Crystal	Symmetry	Theory	Result
Mg3HgTe4	P-43m	DFT-LDA	maximum zone-centre phonon frequency ω_max of the modelled cell 270.9 cm^-1; mixing energy relative to HgTe and MgTe in the F-43m structure 9.113 meV/atom
YAsO3	R3m	HSE06 hybrid DFT	maximum zone-centre phonon frequency ω_max of the modelled cell 794.1 cm^-1